Calculated properties

Calculations on the (130) surface of Sr2Cu3Sn5 (Ibam, #72) with r²SCAN yield a surface energy of 0.6 J/m2.
With r²SCAN, we obtain for the (011) surface of Ba2Zn3Si (Fmmm, #69) a surface energy of 0.7 J/m2.
With r2SCAN+rVV10, we obtain for the (11-1) surface of La2Sc3Ga4 (P21/c, #14) a surface energy of 1.4 J/m2.
Calculations on the (111) surface of pyrochlore Gd2Ru2O7 with r²SCAN (remark: may be polar) yield a surface energy of 1.2 J/m2.
Calculations on the (111) surface of ZrPtCu4 (F-43m, #216) with r2SCAN+rVV10 yield a surface energy of 2.2 J/m2.
With r²SCAN, we obtain for the (110) surface of CeRhSi3 (I4mm, #107) a surface energy of 1.4 J/m2.
Calculations on the (310) surface of Sc4Mg3Cu (Im-3m, #229) with r²SCAN yield a surface energy of 1.2 J/m2.
With r2SCAN+rVV10, we obtain for the (010) surface of Y3PtO (Cmcm) a surface energy of 1.1 J/m2.
Calculations on the (111) surface of Fe2NiB (Pnma) with r²SCAN yield a surface energy of 2.4 J/m2.
With r²SCAN, we obtain for the (101) surface of K2Bi8Se13 (C2/m, #12) (remark: may be polar) a surface energy of 0.3 J/m2.
With r2SCAN+rVV10, we obtain for the (110) surface of AuInTe2 (I-42d) a surface energy of 0.3 J/m2.
With r2SCAN+rVV10, we obtain for the (11-20) surface of 4H-SiC a surface energy of 3.3 J/m2. Experiment gives SiC (hexagonal, P63mc) a mean surface energy of 3 J/m².
With r²SCAN, we obtain for the (01-2) surface of Y4Zr3O12 (P-1, #2) a surface energy of 1.0 J/m2.
Calculations on the (211) surface of HoIn (Pm-3m, #221) with r²SCAN yield a surface energy of 1.1 J/m2.
With r²SCAN, we obtain for the (13-1) surface of Ta11WSi24 (C2) a surface energy of 2.3 J/m2.
Calculations on the (10-11) surface of Sc2Zn16Ge (R3m, #160) with r²SCAN yield a surface energy of 1.1 J/m2.
Calculations on the (001) surface of orthorhombic CaFeO3 with r²SCAN yield a surface energy of 1.1 J/m2.
With r2SCAN+rVV10, we obtain for the (11-20) surface of CdInAsS (R3m, #160) a surface energy of 0.6 J/m2.
Calculations on the (001) surface of SrIn2O4 (Pnma) with r2SCAN+rVV10 yield a surface energy of 1.4 J/m2.
With PBEsol, we obtain for the (100) surface of Zr4Rh2N (Fd-3m, #227) a surface energy of 2.2 J/m2.
With r²SCAN, we obtain for the (213) surface of Mo5GeB2 (I4/mcm, #140) a surface energy of 2.7 J/m2.
Calculations on the (112) surface of Hf2Cu2Ga3 (Cmcm) with r²SCAN yield a surface energy of 1.6 J/m2.
Calculations on the (321) surface of Zr6AuIn (Pm-3, #200) with r²SCAN yield a surface energy of 1.9 J/m2.
With r²SCAN, we obtain for the (100) surface of BaAu4Sn12 (Im-3) a surface energy of 0.7 J/m2.